Computed values

a single molybdenum adatom on Ru(0001) whose surface layer is a quarter Ta was studied in transition-state theory on RPBE with r²SCAN+rVV10's prefactor (remark: not checked against measurements; the added element's arrangement is assumed), where its hop frequency per pathway in the easiest direction at 25 °C equals 4.3e-11 s⁻¹, its hop frequency per pathway in the easiest direction at 100 °C equals 1.7e-06 s⁻¹, its hop frequency per pathway in the easiest direction at 250 °C equals 0.31 s⁻¹ and its hop frequency per pathway in the easiest direction at 400 °C equals 250 s⁻¹.
Within transition-state theory on RPBE with r²SCAN+rVV10's prefactor, a single Cu adatom on Cu(100) under 1.5% biaxial compressive strain (remark: not checked against measurements) is found to have a hop frequency per pathway in the easiest direction at 25 °C of 31000 s⁻¹, a hop frequency per pathway in the easiest direction at 100 °C of 1.3e+06 s⁻¹, a hop frequency per pathway in the easiest direction at 250 °C of 9.1e+07 s⁻¹ and a hop frequency per pathway in the easiest direction at 400 °C of 9.6e+08 s⁻¹.
Within transition-state theory on r²SCAN+rVV10, an isolated Mo adatom on Mo(110) with 0.25 ML of Pd substituted into the surface layer (remark: not checked against measurements; the added element's arrangement is assumed) is found to have a hop frequency per pathway in the easiest direction at 25 °C of 1.2e-07 s⁻¹, a hop frequency per pathway in the easiest direction at 100 °C of 0.00098 s⁻¹, a hop frequency per pathway in the easiest direction at 250 °C of 28 s⁻¹ and a hop frequency per pathway in the easiest direction at 400 °C of 8300 s⁻¹.
a single copper adatom on W(110) whose surface layer is a quarter Mo was studied in transition-state theory on PBEsol with r²SCAN+rVV10's prefactor (remark: not checked against measurements; the added element's arrangement is assumed), where its hop frequency per pathway in the easiest direction at 25 °C equals 540000 s⁻¹, its hop frequency per pathway in the easiest direction at 100 °C equals 1.1e+07 s⁻¹, its hop frequency per pathway in the easiest direction at 250 °C equals 3.4e+08 s⁻¹ and its hop frequency per pathway in the easiest direction at 400 °C equals 2.3e+09 s⁻¹.
Within transition-state theory on PBEsol with r²SCAN+rVV10's prefactor, a single Cu adatom on Ta(110) with Zn in a quarter of its top layer (remark: not checked against measurements; the added element's arrangement is assumed) is found to have a hop frequency per pathway in the easiest direction at 25 °C of 14000 s⁻¹, a hop frequency per pathway in the easiest direction at 100 °C of 660000 s⁻¹, a hop frequency per pathway in the easiest direction at 250 °C of 5.3e+07 s⁻¹ and a hop frequency per pathway in the easiest direction at 400 °C of 6e+08 s⁻¹.
a single Ru adatom on 1 ML pseudomorphic Ir/Rh(111) was studied in transition-state theory on RPBE with PBEsol's prefactor (remark: not checked against measurements; functionals disagree on its spin; the added element's arrangement is assumed), where its hop frequency per pathway in the easiest direction at 25 °C equals 5.4e+07 s⁻¹, its hop frequency per pathway in the easiest direction at 100 °C equals 5e+08 s⁻¹, its hop frequency per pathway in the easiest direction at 250 °C equals 6.3e+09 s⁻¹ and its hop frequency per pathway in the easiest direction at 400 °C equals 2.6e+10 s⁻¹.
Within transition-state theory on r²SCAN+rVV10, an isolated W adatom on strained Ir(111) (in-plane ε$_{xx}$ = ε$_{yy}$ = −3%) (remark: not checked against measurements) is found to have a hop frequency per pathway in the easiest direction at 25 °C of 620 s⁻¹, a hop frequency per pathway in the easiest direction at 100 °C of 55000 s⁻¹, a hop frequency per pathway in the easiest direction at 250 °C of 9.2e+06 s⁻¹ and a hop frequency per pathway in the easiest direction at 400 °C of 1.6e+08 s⁻¹.
a single silver adatom on the silicon (100)-(2×1) surface with one hydrogen atom bonded to every dimer atom was studied in transition-state theory on r²SCAN+rVV10 (remark: this method missed its lab check on barriers; it lies within the top layers, so is no ordinary adatom), where its hop frequency per pathway in the easiest direction at 25 °C equals 4e+10 s⁻¹.
Within transition-state theory on r²SCAN+rVV10 with RPBE's prefactor, a single Ni adatom on Ni(111) (remark: this method missed its lab check on barriers; only a scale, as the barrier is under 3 kT) is found to have a hop frequency per pathway in the easiest direction at 100 °C of 1.2e+11 s⁻¹, a hop frequency per pathway in the easiest direction at 250 °C of 2.7e+11 s⁻¹ and a hop frequency per pathway in the easiest direction at 400 °C of 4.4e+11 s⁻¹.
a single Ru adatom on Ti(0001) under 3% of biaxial compression was studied in transition-state theory on RPBE with PBEsol's prefactor (remark: not checked against measurements; probably depends on the cell's size; the clean slab's structure differs between functionals), where its hop frequency per pathway in the easiest direction at 25 °C equals 5.7e+07 s⁻¹, its hop frequency per pathway in the easiest direction at 100 °C equals 4.8e+08 s⁻¹, its hop frequency per pathway in the easiest direction at 250 °C equals 5.5e+09 s⁻¹ and its hop frequency per pathway in the easiest direction at 400 °C equals 2.1e+10 s⁻¹.
a single Ir atom adsorbed on the Co(0001) surface at a biaxial tensile strain of 1.5% was studied in transition-state theory on RPBE (remark: not checked against measurements), where its hop frequency per pathway in the easiest direction at 25 °C equals 5.1e+09 s⁻¹, its hop frequency per pathway in the easiest direction at 100 °C equals 1.7e+10 s⁻¹ and its hop frequency per pathway in the easiest direction at 250 °C equals 6.5e+10 s⁻¹.
Within transition-state theory on r²SCAN+rVV10 with rev-vdW-DF2's prefactor, a single Mn adatom on bare θ-TaN(0001), ending in Ta (remark: this method missed its lab check on barriers; the program warned about an electronic state; the slab's magnetism may be an artefact; only a scale, as the barrier is under 3 kT) is found to have a hop frequency per pathway in the easiest direction at 250 °C of 3.8e+10 s⁻¹ and a hop frequency per pathway in the easiest direction at 400 °C of 7.1e+10 s⁻¹.
Within transition-state theory on RPBE, one adsorbed Ta atom on an Al(111) substrate (remark: the same calculation in r2SCAN+rVV10 missed its lab check on barriers; the prefactor is assumed, and may be tenfold off) is found to have a hop frequency per pathway in the easiest direction at 25 °C of 1e+10 s⁻¹, a hop frequency per pathway in the easiest direction at 100 °C of 4.7e+10 s⁻¹ and a hop frequency per pathway in the easiest direction at 250 °C of 2.9e+11 s⁻¹.
Within transition-state theory on RPBE with r²SCAN+rVV10's prefactor, one adsorbed Mo atom on an Au(111) substrate (remark: the same calculation in r2SCAN+rVV10 missed its lab check on barriers; only a scale, as the barrier is under 3 kT) is found to have a hop frequency per pathway in the easiest direction at 25 °C of 3.2e+11 s⁻¹, a hop frequency per pathway in the easiest direction at 100 °C of 4.5e+11 s⁻¹, a hop frequency per pathway in the easiest direction at 250 °C of 6.6e+11 s⁻¹ and a hop frequency per pathway in the easiest direction at 400 °C of 8.2e+11 s⁻¹.
Within transition-state theory on rev-vdW-DF2 with r²SCAN+rVV10's prefactor, a single Si adatom on bare C54-TiSi2(001) (remark: the same calculation in r2SCAN+rVV10 missed its lab check on barriers; the thin slab distorts; the surface is metastable, as it has a lower form) is found to have a hop frequency per pathway in the easiest direction at 25 °C of 0.0027 s⁻¹, a hop frequency per pathway in the easiest direction at 100 °C of 3.2 s⁻¹, a hop frequency per pathway in the easiest direction at 250 °C of 10000 s⁻¹ and a hop frequency per pathway in the easiest direction at 400 °C of 910000 s⁻¹.
Nb/TiN(100) (single adatom, bare surface) was studied in transition-state theory on RPBE with r²SCAN+rVV10's prefactor (remark: the same calculation in r2SCAN+rVV10 missed its lab check on barriers; the program warned about an electronic state), where its hop frequency per pathway in the easiest direction at 25 °C equals 5.3e+06 s⁻¹, its hop frequency per pathway in the easiest direction at 100 °C equals 7e+07 s⁻¹, its hop frequency per pathway in the easiest direction at 250 °C equals 1.4e+09 s⁻¹ and its hop frequency per pathway in the easiest direction at 400 °C equals 7e+09 s⁻¹.
Au_1 on monolayer WSe$_{2}$ was studied in transition-state theory on PBEsol (remark: the same calculation in r2SCAN+rVV10 missed its lab check on barriers; the prefactor is assumed, and may be tenfold off), where its hop frequency per pathway in the easiest direction at 25 °C equals 1.2e+11 s⁻¹ and its hop frequency per pathway in the easiest direction at 100 °C equals 3.3e+11 s⁻¹.
Within transition-state theory on PBEsol with r²SCAN+rVV10's prefactor, Ir/MgO(100) (single adatom, bare surface) (remark: the same calculation in r2SCAN+rVV10 missed its lab check on barriers) is found to have a hop frequency per pathway in the easiest direction at 25 °C of 8.7 s⁻¹, a hop frequency per pathway in the easiest direction at 100 °C of 1500 s⁻¹, a hop frequency per pathway in the easiest direction at 250 °C of 550000 s⁻¹ and a hop frequency per pathway in the easiest direction at 400 °C of 1.4e+07 s⁻¹.
Within transition-state theory on RPBE with rev-vdW-DF2's prefactor, a single nickel adatom on the clean (001) face of tetragonal W$_{2}$N isostructural with β-Mo$_{2}$N (remark: the same calculation in r2SCAN+rVV10 missed its lab check on barriers; the adatom is metastable, as it's lower once it enters or rearranges the surface; the surface is metastable, as it has a lower form) is found to have a hop frequency per pathway in the easiest direction at 25 °C of 4.9e-06 s⁻¹, a hop frequency per pathway in the easiest direction at 100 °C of 0.017 s⁻¹, a hop frequency per pathway in the easiest direction at 250 °C of 170 s⁻¹ and a hop frequency per pathway in the easiest direction at 400 °C of 29000 s⁻¹.
Within transition-state theory on HSE06//r²SCAN+rVV10 with r²SCAN+rVV10's prefactor, Ir/GaN(10-10) (single adatom, bare surface) (remark: the same calculation in r2SCAN+rVV10 missed its lab check on barriers; assumes that the spin changes freely along the path) is found to have a hop frequency per pathway in the easiest direction at 25 °C of 0.17 s⁻¹, a hop frequency per pathway in the easiest direction at 100 °C of 86 s⁻¹, a hop frequency per pathway in the easiest direction at 250 °C of 100000 s⁻¹ and a hop frequency per pathway in the easiest direction at 400 °C of 5.1e+06 s⁻¹.